Relaxed structures from a DFT study of a free-standing 0.8 nm thick (11-20) film of Ni2Al3 (P-3m1); 4 atomic layers

They can include metastable forms, forms that only their symmetry keeps from distorting, and reference structures, such as a clean host or a free molecule. Many lattices were held, and may come from another functional.

A film (12 Al and 8 Ni atoms), relaxed in PBEsol:
20
Lattice="4.8657 0 0 0 6.9292 0 0 0 21" pbc="T T F"
Al 1.722 1.118 7.492
Al 0 3.465 7.45
Al 3.143 5.811 7.492
Ni 4.178 1.137 7.578
Ni 0.687 5.792 7.578
Al 0 0 9.525
Ni 0.719 2.326 9.507
Al 3.149 2.301 9.473
Al 1.717 4.628 9.473
Ni 4.147 4.604 9.507
Ni 4.147 1.139 11.493
Al 1.717 1.163 11.527
Al 0 3.465 11.475
Ni 0.719 5.79 11.493
Al 3.149 5.766 11.527
Ni 0.687 2.327 13.422
Ni 4.178 4.602 13.422
Al 0 0 13.55
Al 3.143 2.346 13.508
Al 1.722 4.583 13.508

A film (12 Al and 8 Ni atoms), relaxed in r2SCAN:
20
Lattice="4.8657 0 0 0 6.9292 0 0 0 21" pbc="T T F"
Al 1.722 1.115 7.503
Al 0 3.465 7.464
Al 3.143 5.814 7.503
Ni 4.178 1.139 7.574
Ni 0.688 5.791 7.574
Al 0 0 9.523
Ni 0.727 2.324 9.509
Al 3.155 2.304 9.475
Al 1.711 4.626 9.475
Ni 4.139 4.606 9.509
Ni 4.139 1.141 11.491
Al 1.711 1.161 11.525
Al 0 3.465 11.477
Ni 0.727 5.788 11.491
Al 3.155 5.768 11.525
Ni 0.688 2.326 13.426
Ni 4.178 4.603 13.426
Al 0 0 13.536
Al 3.143 2.35 13.497
Al 1.722 4.58 13.497
